Relaxed structures from a DFT study of these cases:
- N on O's site with added H near the interface of amorphous Al2O3 on amorphous InGa3Zn2O8
- N on O's site near the interface of amorphous Al2O3 on amorphous InGa3Zn2O8

They can include metastable forms and reference structures, such as a clean host or a free molecule. Learned potentials proposed many of the starting structures, and made any amorphous part.

A periodic cell (Al52Ga30HIn10NO157Zn20, charge +4), relaxed in r2SCAN:
271
Lattice="11 0 0 0 11 0 0 0 25.3497" pbc="T T T"
Ga 8.342 3.725 0.085
O 7.902 9.32 0.3
O 0.307 9.803 0.275
In 2.584 3.859 0.417
O 5.617 7.126 0.696
Zn 3.587 0.64 0.751
Ga 9.604 9.03 0.922
Zn 7.939 0.673 0.951
Ga 5.611 5.195 1.007
Ga 3.452 7.242 1.081
O 5.834 3.204 1.226
O 8.889 5.181 1.231
In 10.945 6.104 1.184
O 1.526 7.616 1.239
O 3.741 5.377 1.256
O 9.051 2.505 1.378
Zn 0.037 2.746 1.585
O 0.453 0.883 1.73
O 2.98 2.287 1.732
O 3.328 10.044 1.81
Zn 1.481 9.589 1.891
O 6.441 0.47 2.237
O 9.083 10.501 2.167
O 9.874 7.697 2.314
O 0.529 4.41 2.356
Ga 6.079 2.177 2.7
Zn 8.289 6.378 2.661
Zn 8.846 3.65 2.883
O 6.12 5.539 2.869
O 3.937 7.662 2.88
O 7.304 7.946 3.147
Ga 10.421 0.297 3.158
In 7.312 9.976 3.413
Ga 2.798 2.116 3.531
Ga 5.647 7.322 3.474
Ga 3.815 9.909 3.548
O 0.441 9.73 3.61
O 4.675 2.628 3.923
O 7.46 2.657 3.878
Zn 4.824 4.63 3.919
O 0.893 6.645 4.003
Ga 10.659 8.033 3.98
Ga 0.458 4.824 4.147
O 9.305 5.087 4.085
O 2.839 0.427 4.21
O 10.129 1.744 4.284
Zn 2.713 7.065 4.365
O 5.434 9.665 4.361
O 1.742 3.201 4.565
O 8.598 10.659 4.924
Ga 8.334 1.5 5.102
O 3.472 5.384 5.102
O 2.985 8.888 5.06
Zn 1.605 10.321 5.174
O 5.44 7.307 5.384
O 9.931 7.984 5.633
Ga 5.447 2.559 5.663
O 6.072 4.322 5.667
In 8.142 4.63 5.776
Zn 10.846 2.652 5.897
O 6.624 1.209 5.991
O 0.337 4.667 6.011
Ga 4.632 8.897 6.073
Zn 4.803 5.893 6.419
O 8.851 2.739 6.466
In 2.376 4.016 6.521
Zn 10.606 6.388 6.734
In 9.031 9.577 6.699
O 0.467 10.302 6.663
O 4.008 2.598 6.784
O 4.501 10.539 6.986
O 8.867 5.781 7.301
H 7.079 6.208 7.31
O 6.988 9.242 7.263
Ga 6.29 10.927 7.33
O 1.013 2.448 7.469
O 1.259 7.065 7.494
Zn 1.428 0.552 7.824
O 3.667 5.19 7.808
N 6.15 6.192 7.758
Ga 0.779 8.772 7.776
O 4.108 8.164 7.866
O 8.787 0.288 8.078
O 10.031 8.839 8.45
Ga 4.379 2.002 8.479
In 8.009 2.281 8.47
O 6.094 1.284 8.639
Ga 3.785 9.929 8.7
Zn 2.831 6.819 8.761
O 1.924 9.673 8.85
O 3.123 0.803 8.945
O 7.038 4.143 9.019
Ga 5.301 4.886 9.044
In 6.062 8.002 8.971
Ga 0.331 2.799 9.207
Zn 8.732 5.206 9.177
O 9.596 3.316 9.454
O 0.18 0.944 9.712
O 4.449 3.341 9.733
O 5.389 9.845 9.705
O 1.591 4.019 9.792
Ga 9.53 10.986 9.778
O 4.754 6.378 10.037
O 7.735 7.317 9.992
Ga 9.447 7.963 9.952
O 10.062 6.262 10.202
Zn 1.834 0.136 10.417
O 8.156 1.095 10.532
Zn 6.256 0.365 10.57
O 2.02 7.027 10.604
Ga 3.004 3.395 10.872
O 9.749 9.534 10.983
In 0.702 5.476 11.137
O 2.938 9.861 11.293
O 2.385 1.802 11.545
In 9.108 2.613 11.669
Zn 7.799 6.33 11.766
Ga 4.397 6.394 11.849
O 10.945 3.578 11.944
Ga 2.16 8.352 11.907
O 5.269 1.097 12.06
O 8.199 4.496 12.149
O 3.466 4.72 12.08
O 6.056 6.939 12.43
Zn 3.663 0.183 12.52
O 10.267 1.115 12.826
Ga 1.048 1.574 12.846
Ga 9.835 9.147 12.846
O 8.489 7.869 12.941
O 3.45 7.524 12.993
O 0.606 8.373 13.002
O 0.588 5.685 13.255
Ga 6.16 1.9 13.414
O 1.954 0.087 13.502
O 8.009 2.151 13.62
Ga 6.736 8.282 13.552
O 5.972 3.719 13.651
Al 0.035 4.09 13.663
Zn 4.085 4.138 13.782
Al 7.811 4.108 13.845
O 6.562 10.077 13.768
O 1.264 2.898 14.076
Al 0.699 7.084 14.268
O 9.713 10.051 14.437
Ga 9.43 0.966 14.592
O 9.546 4.054 14.599
O 7.504 5.62 14.803
Al 3.731 7.52 14.833
O 4.205 5.725 15.012
O 5.513 1.387 15.116
O 5.777 7.636 15.093
O 3.37 9.326 15.08
Al 2.001 10.482 15.132
O 2.082 6.8 15.271
O 10.342 7.298 15.334
Al 6.484 10.874 15.312
O 3.291 3.438 15.509
Al 5.879 5.807 15.619
Al 8.789 6.504 15.732
Al 1.458 2.515 15.849
O 8.079 0.392 15.912
O 10.556 1.913 15.891
Al 2.564 5.144 15.884
Al 9.96 9.011 15.931
O 2.311 0.955 16.04
O 0.693 9.662 16.049
O 8.285 8.23 16.087
Al 4.804 2.714 16.167
O 0.869 4.288 16.171
Al 9.877 3.584 16.394
O 5.845 4.138 16.47
O 5.77 9.833 16.521
Al 6.612 8.232 16.724
Al 4.101 9.398 16.702
O 8.162 2.888 16.948
O 9.053 5.204 16.952
O 4.101 7.684 16.993
O 6.73 6.385 17.182
Al 7.368 4.428 17.347
Al 8.061 1.228 17.477
O 2.71 5.329 17.63
O 4.38 1.952 17.659
O 2.964 10.206 17.67
O 1.615 2.51 17.818
Al 1.198 9.626 17.774
Al 2.763 1.033 17.927
Al 2.96 7.003 18.138
O 10.26 9.1 18.124
O 10.382 3.458 18.235
Al 1.26 4.328 18.202
O 6.629 0.633 18.334
O 1.485 7.964 18.26
O 9.437 0.805 18.516
O 6.932 8.551 18.459
O 0.97 0.181 18.628
Al 0.005 1.795 18.584
O 0.211 5.73 18.635
Al 7.326 6.84 18.916
Al 10.827 7.448 18.926
Al 9.537 5.029 18.957
O 7.587 4.783 19.079
O 9.083 6.86 19.122
Al 5.22 1.573 19.192
Al 6.48 10.087 19.351
Al 9.54 10.231 19.363
O 3.491 0.949 19.679
O 4.857 9.335 19.729
O 3.575 6.819 19.771
O 1.971 4.223 20.004
O 6.041 2.913 20.126
O 6.061 6.447 20.107
O 0.541 1.858 20.307
O 8.034 10.029 20.259
Al 1.08 0.116 20.503
Al 6.247 4.692 20.503
O 5.792 0.455 20.615
O 2.247 9.732 20.635
O 9.849 4.66 20.687
Al 3.037 5.454 20.723
O 0.268 7.464 20.679
Al 4.975 7.79 20.665
Al 3.925 10.522 20.699
O 10.542 10.248 20.794
Al 1.441 3.013 21.206
O 4.444 4.598 21.381
Al 6.632 1.81 21.466
Al 0.118 5.744 21.545
Al 1.85 8.161 21.557
O 6.334 8.509 21.696
O 1.882 6.267 21.808
O 3.689 8.128 21.947
Al 7.7 9.535 21.931
O 8.324 2.281 21.952
O 7.267 4.843 22.023
Al 8.915 4.111 22.115
O 2.781 2.396 22.25
O 1.11 0.328 22.315
O 0.599 4.016 22.364
O 4.039 10.888 22.516
Al 4.21 3.366 22.643
Al 10.723 10.117 22.617
O 9.193 9.014 22.743
O 5.69 2.423 22.835
O 9.882 6.015 22.766
O 7.185 0.041 22.875
Al 2.594 0.773 23.069
O 0.917 8.754 23.056
Al 8.51 1.261 23.427
Al 6.681 5.737 23.443
O 5.093 6.367 23.428
Al 9.334 7.433 23.559
Al 4.31 7.901 23.555
Al 5.474 10.803 23.606
O 10.023 0.414 23.894
O 9.385 3.719 23.873
Al 0.15 3.897 24.03
O 7.669 7.075 24.068
O 5.492 9.119 24.18
O 4.117 3.497 24.406
O 2.201 0.455 24.724
O 2.984 7.945 24.707
O 7.556 1.932 24.784
Al 5.734 2.584 24.761
O 6.694 4.539 24.794
Al 1.158 8.306 24.802
O 5.122 0.884 24.942
O 0.626 2.509 25.017
O 1.009 5.084 25.01
O 10.363 7.601 25.005
Al 6.7 8.187 25.11
Al 0.486 0.657 25.204

A periodic cell (Al52Ga30HIn10NO157Zn20, charge +3, net moment 1 μB), relaxed in r2SCAN:
271
Lattice="11 0 0 0 11 0 0 0 25.3497" pbc="T T T"
In 2.576 3.9 0.311
O 8.003 9.261 0.282
O 0.424 9.975 0.252
Ga 5.548 5.263 0.353
Zn 3.709 0.753 0.762
Ga 9.711 9.157 0.859
Zn 8.083 0.947 1.022
O 9.108 5.33 0.966
O 6.437 6.808 0.982
O 5.917 3.387 1.128
O 3.855 5.484 1.306
In 0.012 6.226 1.252
Ga 3.313 7.352 1.254
O 9.133 2.691 1.371
O 1.523 7.814 1.353
Zn 0.138 2.943 1.579
O 0.503 1.046 1.728
O 3.091 2.434 1.71
O 3.377 10.18 1.829
Zn 1.487 9.952 1.92
O 9.132 10.649 2.076
O 6.542 0.732 2.232
Zn 8.103 6.514 2.291
O 9.845 7.828 2.251
O 0.793 4.566 2.39
Ga 6.08 2.434 2.661
O 4.075 7.821 2.893
Zn 9.084 3.725 2.969
Ga 10.378 0.491 3.155
Zn 4.338 4.81 3.209
In 7.338 10.102 3.267
O 7.336 8.075 3.354
Ga 2.83 2.15 3.493
O 6.08 5.551 3.517
O 0.387 9.909 3.616
Ga 3.863 10.026 3.577
Ga 5.716 7.349 3.669
O 9.026 5.388 3.837
O 4.644 2.788 3.87
O 7.389 2.941 3.886
Ga 10.624 8.144 3.879
O 0.96 6.878 4.029
O 10.003 2.042 4.104
Ga 1.258 4.979 4.134
O 2.812 0.496 4.187
O 5.51 10.034 4.361
Zn 2.769 7.389 4.499
O 1.776 3.124 4.606
O 3.125 5.421 4.666
O 8.622 10.916 4.793
Ga 8.174 1.715 5.105
In 7.463 4.905 5.079
O 3.126 9.128 5.161
Zn 1.603 10.366 5.177
O 5.214 7.421 5.509
O 9.94 8.107 5.565
Ga 5.274 2.609 5.655
Zn 10.639 3.008 5.722
O 0.478 4.796 5.871
Ga 5.138 9.213 6.021
O 5.766 4.307 6.123
O 6.6 1.481 6.189
Zn 4.55 5.794 6.178
O 8.767 3.031 6.332
Zn 10.653 6.443 6.366
In 8.906 9.691 6.492
In 2.297 3.852 6.646
O 0.385 10.322 6.641
O 3.789 2.347 6.735
N 7.9 6.282 6.744
O 6.893 9.259 6.86
H 7.257 6.893 7.263
O 0.742 2.52 7.385
O 1.204 7.148 7.386
O 8.981 6.026 7.466
O 4.594 10.31 7.454
Zn 1.152 0.658 7.742
Ga 0.504 8.773 7.733
O 3.584 5.195 7.792
O 8.403 0.247 8.087
In 7.668 2.428 8.079
Ga 6.469 10.543 8.127
O 9.74 8.867 8.323
Ga 4.234 1.611 8.359
Zn 2.593 6.753 8.698
O 2.816 0.565 8.829
O 5.965 1.253 8.842
O 6.775 4.211 8.792
Ga 3.402 9.685 8.832
O 4.103 8.006 8.853
Ga 5.005 4.555 9.023
Ga 0.006 2.81 9.097
O 1.553 9.378 9.081
O 9.287 3.315 9.391
Zn 8.45 5.183 9.355
O 10.935 0.918 9.538
O 4.073 3.045 9.575
O 1.338 3.914 9.761
Ga 9.297 7.904 9.833
O 6.348 9.81 9.848
Ga 9.285 10.971 9.751
O 7.669 7.018 9.913
O 10.096 6.283 10.077
In 5.762 7.848 10.129
O 4.905 5.837 10.324
Zn 1.536 10.98 10.33
O 8.133 1.06 10.699
O 2.138 6.749 10.723
Zn 6.297 0.483 10.815
Ga 2.707 3.138 10.79
O 9.655 9.463 10.886
O 3.041 9.767 11.098
In 0.494 5.347 11.177
O 2.164 1.518 11.437
In 9.066 2.6 11.679
Ga 3.72 6.081 11.683
Ga 2.151 8.342 11.845
Zn 7.667 6.33 11.929
O 10.88 3.505 12.049
O 3.165 4.361 12.11
O 8.131 4.499 12.124
O 5.124 1.137 12.156
O 5.965 7.407 12.171
Zn 3.554 0.132 12.449
Ga 9.805 9.134 12.749
O 10.189 0.985 12.793
Ga 0.955 1.361 12.863
O 3.367 7.4 12.948
O 0.576 8.295 12.868
O 8.456 7.879 12.957
O 0.637 5.596 13.247
Ga 6.13 1.842 13.498
Ga 6.714 8.429 13.524
O 1.901 10.849 13.456
O 7.98 2.109 13.635
O 5.956 3.674 13.659
Al 0.153 4.005 13.844
Zn 4.073 4.014 13.762
Al 7.812 4.058 13.83
O 6.586 10.214 13.807
O 1.366 2.688 13.99
Al 0.724 7.033 14.191
O 9.721 10.006 14.363
Ga 9.406 0.924 14.584
O 9.522 3.98 14.564
O 7.497 5.6 14.739
Al 3.747 7.451 14.792
O 4.219 5.666 14.945
O 5.801 7.617 15.023
O 3.395 9.246 15.055
O 5.54 1.392 15.222
O 2.088 6.776 15.232
O 10.345 7.251 15.22
Al 2.015 10.39 15.152
Al 6.502 10.893 15.408
O 3.297 3.396 15.524
Al 5.889 5.78 15.598
Al 8.8 6.462 15.683
O 10.573 1.87 15.845
Al 1.509 2.453 15.794
O 0.831 4.248 15.778
Al 2.522 5.104 15.826
Al 9.979 8.954 15.796
O 8.132 0.335 15.958
O 2.327 0.887 16.009
O 8.332 8.206 16.052
O 0.672 9.599 16.059
Al 4.809 2.72 16.228
Al 9.893 3.544 16.364
O 5.869 4.134 16.497
O 5.775 9.772 16.522
Al 6.668 8.204 16.707
Al 4.112 9.298 16.693
O 8.195 2.841 16.939
O 9.096 5.167 16.887
O 4.134 7.579 16.954
O 6.802 6.372 17.136
Al 7.434 4.399 17.331
Al 8.123 1.195 17.519
O 2.663 5.266 17.568
O 2.969 10.119 17.631
O 4.373 1.907 17.688
O 1.648 2.53 17.744
Al 1.181 9.553 17.808
Al 2.764 0.949 17.908
Al 2.995 6.929 18.137
O 10.438 3.439 18.21
O 1.526 7.882 18.238
O 6.668 0.593 18.341
O 10.37 9.082 18.304
Al 1.388 4.276 18.411
O 7.03 8.543 18.424
O 1.06 0.185 18.598
O 9.496 0.792 18.564
Al 0.064 1.777 18.591
O 0.316 5.646 18.793
Al 7.425 6.843 18.884
Al 9.622 4.992 19.017
Al 10.909 7.401 19.046
O 7.678 4.696 19.057
O 9.157 6.792 19.099
Al 5.223 1.508 19.204
Al 6.56 10.04 19.365
Al 9.611 10.224 19.459
O 3.506 0.848 19.699
O 3.657 6.775 19.747
O 4.97 9.276 19.776
O 2.233 4.13 20.041
O 6.14 6.4 20.017
O 6.034 2.879 20.11
O 0.694 1.881 20.277
O 8.088 9.977 20.312
Al 6.325 4.665 20.426
Al 1.241 0.114 20.497
O 5.821 0.42 20.625
Al 5.108 7.741 20.697
O 2.338 9.655 20.659
Al 4.009 10.429 20.744
O 9.91 4.645 20.777
Al 3.166 5.466 20.789
O 0.323 7.473 20.772
O 10.648 10.367 20.838
Al 1.621 2.959 21.256
Al 6.627 1.773 21.444
O 4.621 4.698 21.472
Al 0.289 5.745 21.536
Al 1.937 8.081 21.588
O 6.478 8.273 21.804
O 8.342 2.127 21.886
O 7.379 4.804 21.905
O 2.035 6.218 21.872
Al 8.921 3.868 22.009
O 3.841 8.006 22.017
Al 7.785 9.381 21.971
O 1.294 0.375 22.306
O 2.996 2.389 22.276
O 0.811 4.01 22.345
Al 10.879 10.152 22.617
O 4.168 10.788 22.592
Al 4.352 3.431 22.672
O 9.363 8.995 22.726
O 5.784 2.431 22.84
O 7.254 10.895 22.938
O 10.397 5.989 23.047
Al 2.769 0.779 23.088
O 1.085 8.813 23.099
Al 6.86 5.758 23.298
Al 8.559 1.139 23.403
Al 9.597 7.431 23.558
Al 4.414 7.835 23.646
O 9.466 3.704 23.721
Al 5.591 10.674 23.724
O 10.149 0.466 23.851
Al 0.155 4.324 23.917
O 5.294 6.319 23.932
O 7.903 7.027 23.929
O 4.289 3.686 24.44
O 5.588 9.002 24.368
O 6.89 4.427 24.54
O 2.296 0.684 24.75
O 7.692 1.915 24.745
Al 5.924 2.593 24.717
O 3.083 7.936 24.82
O 5.225 0.917 24.929
Al 1.253 8.419 24.852
O 0.659 2.771 25.002
O 1.16 5.298 25.042
O 10.509 7.747 25.039
Al 6.928 8.021 25.11
Al 0.557 0.866 25.153
Ga 8.522 3.843 25.336

A periodic cell (Al52Ga30HIn10NO157Zn20, charge +4), relaxed in r2SCAN:
271
Lattice="11 0 0 0 11 0 0 0 25.3497" pbc="T T T"
In 2.585 3.887 0.277
Ga 5.556 5.279 0.332
O 8.004 9.286 0.253
O 0.427 9.973 0.25
Zn 3.713 0.76 0.754
Ga 9.706 9.174 0.837
Zn 8.078 0.939 1.018
O 9.082 5.288 1.042
O 6.441 6.825 0.971
O 5.912 3.396 1.116
In 10.992 6.228 1.231
Ga 3.307 7.349 1.246
O 3.855 5.486 1.278
O 9.142 2.68 1.376
O 1.516 7.803 1.376
Zn 0.149 2.939 1.578
O 0.507 1.041 1.725
O 3.082 2.448 1.715
Zn 1.487 9.984 1.917
O 3.375 10.21 1.853
O 9.126 10.647 2.083
O 6.533 0.735 2.23
O 9.824 7.832 2.223
Zn 8.069 6.559 2.288
O 0.725 4.583 2.427
Ga 6.082 2.441 2.645
Zn 9.082 3.857 2.885
O 4.066 7.828 2.886
Ga 10.368 0.512 3.151
Zn 4.339 4.81 3.157
In 7.323 10.123 3.288
O 7.31 8.098 3.355
Ga 2.836 2.148 3.498
O 6.07 5.563 3.507
O 0.378 9.924 3.621
Ga 3.856 10.058 3.601
Ga 5.697 7.361 3.68
O 7.408 2.968 3.843
Ga 10.572 8.195 3.842
O 4.652 2.793 3.866
O 9.003 5.45 3.905
O 10.012 2.051 4.121
Ga 1.286 4.954 4.141
O 2.79 0.507 4.22
O 0.883 6.896 4.16
Zn 2.745 7.418 4.444
O 5.499 10.052 4.392
O 1.807 3.132 4.627
O 3.124 5.462 4.593
O 8.614 10.942 4.796
Ga 8.193 1.754 5.07
In 7.429 4.857 5.05
O 3.119 9.128 5.167
Zn 1.584 10.349 5.198
O 5.223 7.417 5.525
O 9.834 8.124 5.513
Ga 5.26 2.618 5.653
Zn 10.622 3.034 5.716
O 0.501 4.792 5.896
Ga 5.135 9.21 6.045
O 5.749 4.327 6.129
Zn 4.489 5.792 6.14
Zn 10.861 6.571 6.106
O 6.618 1.524 6.174
O 8.741 3.104 6.313
In 8.908 9.729 6.5
O 3.79 2.335 6.742
In 2.27 3.806 6.704
O 0.362 10.288 6.673
O 6.898 9.25 6.868
N 7.864 6.133 7
O 0.689 2.5 7.391
O 8.981 6.245 7.431
O 1.208 7.188 7.389
O 4.596 10.306 7.493
Zn 1.128 0.648 7.747
H 7.169 6.517 7.685
O 3.568 5.188 7.786
Ga 0.479 8.776 7.82
O 8.404 0.244 8.088
In 7.656 2.446 8.05
Ga 6.476 10.526 8.145
O 9.701 8.828 8.349
Ga 4.239 1.569 8.352
Zn 2.592 6.751 8.685
O 2.793 0.552 8.821
O 5.981 1.256 8.84
O 6.773 4.27 8.777
O 4.102 7.989 8.86
Ga 3.403 9.673 8.897
Ga 4.977 4.557 9.03
Ga 10.966 2.784 9.114
O 1.537 9.354 9.164
O 9.236 3.246 9.429
O 10.914 0.891 9.546
O 4.062 3.029 9.556
O 1.318 3.88 9.752
Ga 9.276 10.911 9.75
Zn 8.293 4.995 9.928
O 7.619 6.975 9.923
Ga 9.252 7.844 9.861
O 6.345 9.796 9.858
O 10.013 6.205 10.124
In 5.738 7.844 10.172
Zn 1.526 10.982 10.34
O 4.897 5.817 10.362
O 8.139 0.971 10.743
O 2.108 6.736 10.7
Zn 6.292 0.464 10.823
Ga 2.699 3.109 10.778
O 9.65 9.414 10.896
O 3.103 9.75 11.076
In 0.486 5.323 11.168
O 2.164 1.492 11.435
In 9.113 2.47 11.721
Ga 3.656 6.049 11.673
Ga 2.149 8.348 11.817
O 10.862 3.483 12.05
O 8.123 4.526 12.017
O 5.12 1.151 12.141
O 3.133 4.329 12.107
Zn 7.626 6.401 12.106
O 5.969 7.486 12.213
Zn 3.586 0.107 12.447
O 10.228 0.905 12.812
Ga 9.831 9.17 12.777
Ga 0.989 1.324 12.885
O 3.357 7.393 12.916
O 0.587 8.304 12.856
O 8.459 7.939 13.017
O 0.629 5.596 13.231
O 1.941 10.817 13.448
Ga 6.147 1.817 13.49
O 8.003 2.106 13.605
O 5.986 3.663 13.592
Ga 6.718 8.517 13.559
Zn 4.108 4.011 13.741
Al 0.163 4.001 13.841
Al 7.82 4.056 13.771
O 6.583 10.3 13.822
O 1.37 2.677 13.98
Al 0.73 7.036 14.179
O 9.744 9.997 14.42
O 9.515 3.978 14.526
Ga 9.434 0.894 14.622
O 7.507 5.628 14.654
Al 3.76 7.453 14.761
O 4.246 5.675 14.9
O 5.818 7.645 15.022
O 3.435 9.242 15.041
O 5.549 1.426 15.223
O 2.105 6.776 15.206
O 10.367 7.252 15.228
Al 2.056 10.383 15.154
Al 6.502 10.932 15.447
O 3.307 3.412 15.504
Al 5.91 5.8 15.566
O 0.833 4.252 15.747
Al 8.806 6.475 15.65
O 10.583 1.878 15.841
Al 1.521 2.459 15.786
Al 2.53 5.11 15.806
Al 10.014 8.943 15.866
O 8.137 0.355 15.971
O 2.347 0.896 15.992
O 0.722 9.587 16.049
O 8.346 8.208 16.051
Al 4.814 2.746 16.226
Al 9.889 3.551 16.348
O 5.889 4.151 16.452
O 5.791 9.778 16.53
Al 6.689 8.209 16.706
Al 4.134 9.283 16.689
O 9.093 5.17 16.842
O 8.2 2.85 16.936
O 4.146 7.567 16.95
O 6.82 6.371 17.107
Al 7.441 4.413 17.314
Al 8.129 1.213 17.531
O 2.667 5.267 17.549
O 2.992 10.127 17.61
O 4.382 1.931 17.684
O 1.656 2.535 17.728
Al 1.215 9.557 17.794
Al 2.78 0.957 17.896
Al 3.005 6.924 18.131
O 10.442 3.445 18.194
O 1.537 7.887 18.236
O 10.363 9.083 18.228
O 6.671 0.598 18.332
Al 1.399 4.277 18.403
O 7.04 8.537 18.422
O 1.073 0.185 18.58
O 9.508 0.796 18.556
Al 0.073 1.781 18.576
O 0.325 5.645 18.778
Al 7.436 6.836 18.874
O 7.688 4.708 19.041
Al 9.633 4.991 19.014
Al 10.92 7.396 19.026
O 9.171 6.792 19.081
Al 5.23 1.515 19.198
Al 6.566 10.039 19.355
Al 9.619 10.216 19.428
O 3.517 0.85 19.684
O 3.661 6.774 19.742
O 4.978 9.275 19.768
O 2.237 4.133 20.033
O 6.145 6.399 20.003
O 6.051 2.881 20.102
O 0.702 1.879 20.262
O 8.099 9.98 20.295
Al 6.332 4.667 20.418
Al 1.249 0.113 20.48
O 5.829 0.42 20.617
O 2.349 9.657 20.648
Al 5.115 7.74 20.688
Al 4.019 10.431 20.733
O 9.918 4.646 20.772
Al 3.172 5.467 20.784
O 0.331 7.475 20.754
O 10.662 10.347 20.805
Al 1.623 2.959 21.245
Al 6.64 1.77 21.436
O 4.629 4.697 21.461
Al 0.296 5.748 21.526
Al 1.945 8.082 21.575
O 6.489 8.267 21.796
O 8.353 2.13 21.886
O 7.387 4.809 21.896
O 2.039 6.22 21.866
Al 8.927 3.871 22.006
O 3.846 8.007 22.01
Al 7.789 9.385 21.953
O 1.29 0.374 22.292
O 2.998 2.384 22.263
O 0.816 4.007 22.34
Al 10.883 10.149 22.593
O 4.17 10.79 22.582
Al 4.359 3.422 22.651
O 9.367 8.999 22.71
O 5.792 2.427 22.83
O 7.256 10.898 22.926
O 10.407 5.993 23.04
Al 2.767 0.775 23.074
O 1.085 8.812 23.09
Al 6.866 5.767 23.285
Al 8.562 1.135 23.398
Al 9.603 7.437 23.539
Al 4.409 7.84 23.641
O 9.468 3.718 23.724
Al 5.591 10.68 23.712
O 10.153 0.463 23.844
Al 0.158 4.327 23.907
O 5.298 6.326 23.926
O 7.913 7.028 23.928
O 4.292 3.681 24.419
O 5.583 9.008 24.359
O 6.894 4.434 24.531
O 2.299 0.684 24.741
O 7.697 1.919 24.743
Al 5.922 2.596 24.704
O 3.075 7.943 24.821
Al 1.25 8.423 24.845
O 5.229 0.92 24.924
O 0.665 2.771 24.999
O 10.507 7.745 25.03
Al 0.557 0.867 25.137
O 1.152 5.291 25.051
Al 6.93 8.037 25.092
Ga 8.515 3.82 25.331
